With DFT (r2SCAN), we obtain for Al4ZnNi2Ti [#139] a PDOS(EF) of titanium 3d orbitals per eV per atom of Ti of 1.63, a PDOS(EF) of nickel 3d orbitals per eV per atom of Ni of 0.50, a PDOS(EF) of zinc 3d orbitals per eV per atom of Zn of 0.020 and a PDOS(EF) of aluminum 3p orbitals per eV per atom of Al of 0.21.
With DFT (r2SCAN), we obtain for NASICON-type CsHf2P3O12 a V/N of 14.7 Å³ per atom.
With r2SCAN+rVV10 shifted to the HSE06 gap, we obtain for GdTlS2 [#194] a refractive index perpendicular to the c axis at 589 nm of 2.78 and an index of refraction for c-polarized light (589 nm) of 2.84.
Calculations on Ge3AsP2 [#12] with r2SCAN+rVV10 yield a formation energy from the elements of -0.03 eV per atom.
With r2SCAN+rVV10, we obtain for AgAuCl2 [C2/m] an electric field gradient Vzz at Ag of 12.6 ×10²¹ V/m², an EFG asymmetry (Ag) of 0.01, an electric field gradient Vzz at Cl of 15.9 ×10²¹ V/m², an EFG asymmetry (Cl) of 0.06, an absolute value of the nuclear quadrupole coupling constant of chlorine of 31.4 MHz and a highest-frequency Cl NQR line of 15.7 MHz.
With DFT (r2SCAN), we obtain for AuPd8Sb2 [#8] an average net Bader charge per Pd atom of -0.15 e, an average net Bader charge per Au atom of -0.21 e and an average net Bader charge per Sb atom of 0.70 e.
With DFT (r2SCAN), we obtain for ZnCuPt [#156] a bare plasma frequency ωpl of 6.74 eV, an rms Fermi velocity ⟨v_F²⟩^(1/2) of 9.88 ×10⁵ m/s, a resistivity–mean free path product (ρλ) of 10.9 ×10⁻¹⁶ Ω m², a minimum plasma frequency of 5.61 eV, a largest intraband plasma frequency of 7.24 eV and a figure of merit ρλ along the optimal transport axis of 9.66 ×10⁻¹⁶ Ω m².
Calculations on GeSi2As3 [C2/m] with r2SCAN+rVV10 yield a shear modulus of 23.3 GPa, a modulus of elasticity of 56.6 GPa, a Poisson's ratio σ of 0.21, a density ρ of 4.22 g/cm^3, a bulk modulus (K) of 22.1 GPa and a universal anisotropy of 4.5.
Calculations on Al3Pd2RhHf3 [#189] with DFT (r2SCAN) yield an electric field gradient Vzz at Pd of 14.9 ×10²¹ V/m², an EFG asymmetry (Pd) of 0.00, an absolute value of the nuclear quadrupole coupling constant of palladium of 238 MHz, a highest-frequency Pd NQR line of 71.3 MHz, an electric field gradient Vzz at Al of 0.53 ×10²¹ V/m² and an EFG asymmetry (Al) of 0.09.
Calculations on Na2CuV2O4F6·2H2O [#14] with r2SCAN+U yield a shortest O–H distance of 0.98 angstrom, a shortest V–O distance of 1.60 angstrom, a shortest V–F distance of 1.87 angstrom, a shortest Cu–O distance of 1.94 angstrom and a shortest Na–F distance of 2.25 angstrom.
Calculations on Zn7Cu5La [#44] with DFT (r2SCAN) yield an ε1 at 633 nm of -10 and an imaginary part of the dielectric function at 633 nm of 19.
Calculations on SnTlRh3S2 [#166] with r2SCAN + spin-orbit coupling yield a spin splitting of the valence band of 0.00 meV, a VB spin-splitting coefficient α of 0.00 eV Å, a conduction-electron spin splitting of 0.00 meV and a conduction-band spin-splitting coefficient α of 0.00 eV Å.